A Zn atom (bonded to 4 O; 3.15 Å from the defect) at interstitial H (charge -1; as H on metal; nearest metals Zn at 1.6 Å, Zn at 1.7 Å, Zn at 2.9 Å, Zn at 3.1 Å and Ga at 3.2 Å) in non-crystalline Ga-Zn oxide of metal composition Ga:Zn = 1:2 was studied in LAK on r2SCAN geometries (remark: such values missed their lab check; a learned potential made the glass; usually not the lowest form at this charge; the sign means little, as η is near 1), where its ⁶⁷Zn quadrupole coupling constant (C_Q) equals 15.9 MHz.
A Zn atom (bonded to 4 O at 1.92 to 2.12 Å) in non-crystalline Ga-Zn oxide of metal composition Ga:Zn = 1:5 (quenched structure 6, no defects) was studied in LAK on r2SCAN geometries (remark: such values missed their lab check; a learned potential made the glass), where its ⁶⁷Zn quadrupole coupling constant (C_Q) equals 27.1 MHz.
Within DFT-r2SCAN, a Zn atom (with a share of the trapped electrons; neighbours O at 1.90, 1.97 and 2.03 Å; nearest metal Ga at 2.46 Å; 1.51 Å from the defect) at an O vacancy (charge 0; the missing O was bonded to 2 Ga and 1 Zn; nearest metals Zn at 1.5 Å, Ga at 1.6 Å, Ga at 1.8 Å, Ga at 3.1 Å and Ga at 3.3 Å) in non-crystalline Ga-Zn oxide of metal composition Ga:Zn = 2:1 (remark: such values missed their lab check; a learned potential made the glass; the sign means little, as η is near 1) is found to have a ⁶⁷Zn quadrupole coupling constant (C_Q) of 15.4 MHz and a η (EFG) of 0.93.
A Zn atom (bonded to 4 O; 2.51 Å from the defect) at interstitial H (charge +1; as a hydroxyl; nearest metals Zn at 2.3 Å, Zn at 2.4 Å, Zn at 2.5 Å, Zn at 2.8 Å and In at 3.3 Å) in non-crystalline In-Zn oxide of metal composition In:Zn = 1:3 was studied in LAK on r2SCAN geometries (remark: such values missed their lab check; a learned potential made the glass; includes a lasting rearrangement of the glass), where its ⁶⁷Zn quadrupole coupling constant (C_Q) equals 23.5 MHz.
A Zn atom (bonded to 4 O; 2.94 Å from the defect) at an O vacancy holding two H (charge +2; as one H on metal and a hydroxyl; the missing O was bonded to 2 In and 2 Zn; nearest metals Zn at 1.9 Å, In at 2.4 Å, Zn at 2.7 Å, In at 2.7 Å and Zn at 3.1 Å) in non-crystalline In-Zn oxide of metal composition In:Zn = 1:2 was studied in DFT-r2SCAN (remark: such values missed their lab check; a learned potential made the glass; the sign means little, as η is near 1), where its ⁶⁷Zn quadrupole coupling constant (C_Q) equals -16.2 MHz and its η (EFG) equals 0.96.
Within LAK on r2SCAN geometries, a Zn atom (with a share of the trapped electrons; neighbours O at 1.98, 2.08 and 2.16 Å; nearest metal Zn at 2.58 Å; 1.58 Å from the defect) at an O vacancy with one H 2.2 Å away (charge -1; as H on metal; the missing O was bonded to 4 Zn; the metals nearest to the vacant site are Zn at 1.6 Å, Zn at 1.6 Å, Zn at 1.9 Å, Zn at 2.3 Å and Zn at 3.4 Å) in non-crystalline In-Zn oxide of metal composition In:Zn = 1:5 (remark: such values missed their lab check; a learned potential made the glass; it may ionize in a larger cell; metals trap two of the electrons, and in HSE06 such forms are almost never as stable as charge +1) is found to have a ⁶⁷Zn quadrupole coupling constant (C_Q) of -18.5 MHz and a η (EFG) of 0.45.
A Zn atom (bonded to 5 O at 1.86 to 2.26 Å) in non-crystalline Ga-Zn oxide of metal composition Ga:Zn = 1:1 (quenched structure 8, no defects) was studied in r2SCAN with semicore states (remark: such values missed their lab check; a learned potential made the glass; the sign means little, as η is near 1), where its ⁶⁷Zn quadrupole coupling constant (C_Q) equals 25.1 MHz.
Within HSE06 on r2SCAN geometries, a Zn atom (bonded to 4 O; 3.19 Å from the defect) at interstitial H (charge +1; as a hydroxyl; nearest metals Zn at 2.2 Å, Zn at 2.4 Å, Zn at 2.4 Å, Zn at 2.5 Å and Zn at 3.2 Å) in a-In–Ga–Zn–O with cation ratio In:Ga:Zn = 2:1:3 (remark: such values missed their lab check; a learned potential made the glass; includes a lasting rearrangement of the glass) is found to have a ⁶⁷Zn quadrupole coupling constant (C_Q) of -14.9 MHz.